Calculations on substitutional Nb on the Si site at a perfect 60° dislocation in cubic Si (Fd-3m) (Burgers vector 1/2⟨110⟩, line along ⟨110⟩, glide plane (111), core structure: glide set, with a 5/7 ring and its core atoms paired along the line, one defect per 15.4 Å of line) with r²SCAN (remark: this method missed its lab check) yield a defect–dislocation binding energy for q = +1, positive for attraction of 1.88 eV and a defect–dislocation binding energy for q = 0, positive for attraction of 1.74 eV. With dielectric-dependent r2SCAN hybrid on r2SCAN geometries, we obtain for substitutional N on the Si site at the C core of the basal 90° Shockley partial dislocation in hexagonal SiC (P63mc) (4H polytype, Burgers vector 1/3⟨1-100⟩, line along ⟨11-20⟩, glide plane (0001), core structure: glide set, with the double-period reconstruction, one defect per 12.3 Å of line) (remark: the same calculation in r2SCAN missed its lab check in Si) a binding energy to the dislocation (positive = attractive) for a mid-gap Fermi level, charge state 0 at the core and +1 in the bulk of 1.91 eV.